C14H18Br2N2Pd (P-1, No. 2), at a pressure of 6 GPa / r²SCAN+D3(BJ) / calculated E_gap 2.66 eV
Cd6HgTe7 (R3m) / DFT-HSE06 / calculated E_gap 1.06 eV
Ba2Al2O5 (P4/mmm, No. 123) / DSH / calculated E_gap 3.96 eV
TiAgGa (P6_3/mmc, No. 194) / SCAN / calculated E_gap 0.00 eV
In6GaAlN8 (P3m1, No. 156), +2.4% (0001) biaxial strain, out-of-plane dimension fixed / PBEsol+D3(BJ) / calculated E_gap 0.24 eV
Hf2CrZn (P4/mmm, No. 123), in the Ti2CrZn lattice / DFT-HSE06 / calculated E_gap 0.00 eV
InBi (P4/mmm), at 4 GPa / DFT (LDA) / calculated E_gap 0.00 eV
V6CuTeSe (P-6, No. 174), in the Ti6CuTeSe lattice / DFT-r2SCAN / calculated E_gap 0.00 eV
U2CoS5 (C2/c, No. 15) / DFT-HSE06 (remark: doubtful) / calculated E_gap 1.09 eV
Ag3Ni2F7 (I4/mmm, No. 139), at a pressure of 16 GPa / DFT-HSE06 / calculated E_gap 2.87 eV
Ti3PtSi4 (Pm), +1.5% uniaxial strain along [001], other dimensions held / DFT-PBEsol / calculated E_gap 0.00 eV
C4H10N12O8 (C2/c, No. 15) / DFT (LDA) / calculated E_gap 3.06 eV